Task: estimate the r2SCAN with semicore states result for a Ga atom (bonded to 4 O at 1.83 to 1.86 Å) in non-crystalline In–Ga–Zn oxide with [In]:[Ga]:[Zn] = 3:1:1 (no defects, quench #2) (remark: such values missed their lab check; a learned potential made the glass).
Answer: quadrupole coupling C_Q of ⁷¹Ga 16.9 MHz

Task: estimate the harmonic transition-state theory on r2SCAN+rVV10//rev-vdW-DF2 result for the reaction CH3CH(CH3)C(CH3)CH3* → CH3C(CH3)C(CH3)CH3* + H* on Ru(0001) (remark: the same calculation in rev-vdW-DF2 missed its lab check on barriers; no saddle, as the path falls straight to the products).
Answer: log10 of the forward rate constant in s⁻¹ (200 °C) 11.8, log10 of the forward rate constant in s⁻¹ (300 °C) 12.1, log10 of the forward rate constant in s⁻¹ (400 °C) 12.4 and log10 of the backward rate constant in s⁻¹ (300 °C, per site at unit coverages) 5.5

Task: estimate the optB88-vdW//rev-vdW-DF2 result for the CH adlayer on the Si-terminated C49-TiSi₂(021) surface (a < c < b) (1.36 nm² of surface per periodic cell) (remark: not checked against measurements; the surface itself rearranges).
Answer: mean formation energy per adsorbate (9.6 per nm², against CH4(g) and H2(g)) 1.37 eV, mean formation energy per adsorbate (11.1 per nm², against CH4(g) and H2(g)) 1.43 eV and mean formation energy per adsorbate (11.8 per nm², against CH4(g) and H2(g)) 1.51 eV

Task: estimate the HSE06 on r2SCAN geometries result for an O atom (bonded to 4 In; 3.00 Å from the defect) at an O vacancy holding one H (charge +1; as H on metal; the missing O was bonded to 3 In; nearest metals In at 2.1 Å, In at 2.3 Å, In at 2.6 Å, In at 2.9 Å and In at 3.3 Å) in amorphous In-Ga-Zn oxide (In:Ga:Zn = 5:1:6) (remark: such values missed their lab check; a learned potential made the glass).
Answer: quadrupole coupling C_Q of ¹⁷O -1.80 MHz

Q: What does RPBE ΔSCF on r2SCAN+rVV10 geometries give for an N atom (bonded to 2 C and Zr, and to Mo of the surface; one of 3 alike) of intact adsorbed ZrCp(NMe2)3 on clean (110) surface of molybdenum (surface coverage 0.89 nm⁻²) (remark: its lab check passed, but had no case like this)?
A: The core-level N 1s binding energy (from the Fermi level, calibrated to one measured line) is 398.82 eV.

Task: estimate the HSE06-D3(BJ)//r2SCAN+rVV10 with a CCSD(T) cluster correction result for the etch step (*O)3SiCl + HF(g) → (*O)3SiF + HCl(g) (HF replacing Cl) on α-cristobalite SiO₂(101) surface with 4.9 single silanols/nm² (computational cell spanning 1.63 nm² in the surface plane) (remark: r2SCAN+rVV10 missed its lab check on barriers; a higher saddle may lie on the way).
Answer: activation barrier (from the adsorbed state) 2.08 eV, transition-state energy (relative to the separated reactants) 1.40 eV and reverse barrier (from the adsorbed products) 2.25 eV

Q: What does RPBE give for the fcc Cu(111) / 7.5 C atoms per nm² / fcc Cu(111) junction (listed from the bottom up, close-packed rows parallel, the two leads twinned) (remark: the same calculation in r2SCAN missed its lab check; an idealized interface; a lower structure may exist)?
A: The work of separation (at the weakest cut) is 1.56 J/m².

Q: What does HSE06-D3//r2SCAN+rVV10 give for Ti(OiPr)4 adsorbed on bare rutile SnO2(110) (0.58 intact molecules per nm²) (remark: not checked against measurements; depends on the slab's thickness)?
A: The adsorption energy (negative if bound) is -3.40 eV.

Task: estimate the scalar-relativistic LDA result for an isolated pair of neutral Sn and Tl atoms (lowest electronic state found, spin-unrestricted) (remark: unlike r2SCAN's).
Answer: net number of unpaired spins (2.2 Å apart) 1

Task: estimate the ωB97X-D3(BJ) (ωB97X-V for some structures) result for the addition reaction WOCl₄ + CH₃OH → W(CH₃O)(OH)Cl₄ in the gas phase.
Answer: activation entropy at 298 K and 1 bar (from separated reactants, singlet path) -165.9 J/(mol K) and zero-point contribution to the activation enthalpy (from separated reactants, singlet path) -5.3 kJ/mol

Q: What does rev-vdW-DF2 give for the dissociation of adsorbed CH₃NC(CH₃)O into adsorbed CH₃C(O)NCH₂ and H on Ir(111)?
A: The C-H distance in the transition state (breaking bond) is 1.49 Å, the magnitude of the transition state's imaginary frequency (rigid slab) is 753 cm-1, the net Bader charge on the adsorbate in the transition state is -0.31 e and the zero-point correction to the forward barrier is -0.15 eV.

Q: What does PBEsol on HSE06 geometries give for Mg_Al in corundum (alumina) (Q = +1, S = 1, ~C1)?
A: The net spin on all the Al atoms is -0.01 electrons, the net spin on all the Mg atoms is 0.01 electrons and the net spin on all the O atoms is 2.01 electrons.

Q: What does r2SCAN-D4/SMD//B3LYP-D4 give for the cleavage of the Hf–O bond by aqueous HF₂⁻ in the Hf(OH)₃-OHf(OH)₃ cluster model of HfO₂ (plus 3 explicit H2O, etchant conc. 1 M, route beginning with attachment of the incoming group to the metal) (remark: this method missed its lab check; includes the metal's uptake of water; the metal may hold too few waters; forms with a further bridge, which can be much lower, were left out)?
A: The Gibbs energy of the reactant complex relative to the separated reactants (25 °C) is -60.8 kJ/mol, the Gibbs energy of the first transition state relative to the separated reactants (Hf-F forms, 25 °C) is -52.4 kJ/mol, the Gibbs energy of the first intermediate relative to the separated reactants (with the bond whole and a new group other than water on the metal, 25 °C) is -117.4 kJ/mol, the Gibbs energy of the second transition state relative to the separated reactants (2 H transfers, 25 °C) is -84.6 kJ/mol, the Gibbs energy of the second intermediate relative to the separated reactants (with the bond whole and a new group other than water on the metal, 25 °C) is -115.6 kJ/mol and the Gibbs energy of the third transition state relative to the separated reactants (Hf-F forms, 25 °C) is -86.0 kJ/mol.

Q: What does DFT-HSE06 give for Na migration by the interstitial mechanism in diamond cubic Si in Fd-3m (path: the lowest for long-range travel, charge +1)?
A: The migration barrier is 1.19 eV.

Task: estimate the scalar-relativistic Hartree-Fock result for an isolated neutral Kr–Zr atom pair (lowest electronic state obtained, classical binary collision, repulsive part of the potential only, energy in the centre-of-mass frame) (remark: not checked against measurements).
Answer: momentum-transfer cross section (at 100 eV) 5.20 Å², momentum-transfer cross section (at 300 eV) 3.10 Å², momentum-transfer cross section (at 1000 eV) 1.58 Å² and momentum-transfer cross section (at 3000 eV) 0.829 Å²

Task: estimate the PBEsol ΔSCF on r2SCAN+rVV10 geometries result for a surface Ru atom (bonded to 6 Al and 4 Ru, and to C and O of the adsorbate; 0.1 Å above the adsorbate-free surface's top heavy atom) beside reacted HCOOH (split into CHO2 (on Al and Ru) and H (on Ru)) on bare RuAl(110) (coverage 1.00 per nm²) (remark: its lab check passed, but had no case like this; other products may be lower).
Answer: core-level Ru 3d5/2 binding-energy shift (relative to the substrate's own line) 0.07 eV

Q: What does rev-vdW-DF2 give for the reaction [NiCl2]2(g) + 7/5 Si2H6(g) → Ni2Si(s) + 2/5 SiHCl3(g) + 7/5 SiCl2(g) + 4 H2(g) (remark: this method missed its lab check, putting depositions too far uphill)?
A: The electronic reaction energy is -5.00 eV, the reaction free energy with each gas at 1 bar (200 °C) is -6.72 eV, the reaction free energy with each gas at 1 bar (300 °C) is -7.04 eV and the reaction free energy with each gas at 1 bar (400 °C) is -7.36 eV.

Q: What does r2SCAN-D4//ωB97X-D3(BJ) give for the gas-phase electron-impact dissociative ionization e + MoCl(NH₂) → Mo(NH₂)⁺ + Cl + 2e (remark: not checked against measurements)?
A: The thermochemical threshold energy at 0 K is 11.24 eV.

Task: estimate the r2SCAN + dilute-defect thermodynamics result for Al1 Os1 in Pm3̄m, #221 (0.2 atomic percent excess osmium) (remark: this method missed its lab check on diffusion in compounds; uses lower magnetic states in which it wasn't relaxed).
Answer: effective activation energy at 300 °C of diffusion by the Al vacancy, formation plus migration 4.82 eV, effective activation energy at 300 °C of diffusion by the Os vacancy, formation plus migration 4.85 eV, effective activation energy at 300 °C of diffusion by the Al antisite-vacancy pair, formation plus migration 6.75 eV and effective activation energy at 300 °C of diffusion by the Os interstitial, formation plus migration 6.06 eV

Task: estimate the LAK on r2SCAN geometries result for an O atom (bonded to 1 In, 1 Ga and 1 Zn at 1.84 to 2.07 Å) in a-InGaZnO₄ at a low density of 5.53 g/cm³ (no defects, quench #2) (remark: such values missed their lab check; a learned potential made the glass).
Answer: quadrupole coupling C_Q of ¹⁷O 3.86 MHz

Q: What does r2SCAN+rVV10 give for dichlorobis(cyclopentadienyl)hafnium adsorbed on a full inhibitor layer of acetylacetone (enol) (bound by Hacac + OH* → C5H7O2* + H2O; 3.3 per nm²) on amorphous HfO₂ surface with an OH density of 6.7 nm⁻² (cell footprint 1.19 nm²) (remark: one patch of a glass that a learned potential made)?
A: The shortest distance from the molecule's Cl to the surface's H is 2.52 Å, the height of the precursor's Hf above the undisturbed layer's top heavy atom is 1.8 Å and the net Bader charge of the adsorbed molecule is 0.00 e.

Task: estimate the r2SCAN+rVV10 result for the Wulff shape of cubic (Fm-3m) ZrO2 (bare, built from the faces (100), (110), (111)) (remark: not checked against measurements; rests on films that keep their phase only while their symmetry is held).
Answer: area share of the (111) faces 100 %, area share of the (100) faces 0.0 % and area share of the (110) faces 0.0 %

Q: What does ωB97M-V/SMD//B3LYP-D4 with 12 explicit outer waters give for [In(H₂O)₆]³⁺(aq) + C₃H₄N₂(aq) ⇌ [In(C₃H₄N₂)(H₂O)₅]³⁺(aq) + H₂O (ligand, in any protonation state: imidazole) (remark: this method missed its lab check; the method's mean absolute error on like measurements is 1.8 log units)?
A: The log10 of the binding constant at 25 °C is 6.3 and the standard Gibbs energy of reaction at 25 °C is -36.2 kJ/mol.

Q: What does PBE0-D3(BJ)//ωB97X-D3(BJ) give for the reaction Ga(NCO)(g) + e⁻ → Ga(g) + NCO⁺(g) + 2e⁻ (remark: not checked against measurements)?
A: The thermochemical threshold energy at 0 K is 16.31 eV.